DFT results

Crystal; Symmetry; Functional; Remark; Magnetic moment [μB/atom]
La2GaAlO6; R-3; DFT-r2SCAN; -; 0.0
Rb2FeF5; Pnma; r2SCAN+U; -; 0.0
RaFeO3; C2/m; r2SCAN+U; -; 0.0
CsV2F6; Imma; DFT-r2SCAN; -; 0.6
CrGeP2; I-42d; DFT-PBE; -; 0.0
AgCuF6; R-3; HSE06+D3; -; 0.0
NaBa2ScO4; P4/mmm; DFT-r2SCAN; -; 0.0
HfTa3Te2; P4mm; r2SCAN+rVV10; -; 0.0
AlSeI; Pmn2_1; DFT-PBE; -; 0.0
CaMgP2Se6; R-3; r2SCAN+rVV10; -; 0.0
Na2Ni2F9; R3; r2SCAN+U; the magnetic order is undecided; 0.2
Li3Al2H8(BH4); Pnma; DFT-r2SCAN; -; 0.0
Tl5V2Cl9; F222; r2SCAN+rVV10; -; 0.0
La2CuIrO6; P2_1/c; DFT-r2SCAN; -; 0.2
CsFeP; P4/nmm; DFT-r2SCAN; -; 0.0
Cr4NiB4H; Imm2; DFT-r2SCAN; -; 0.0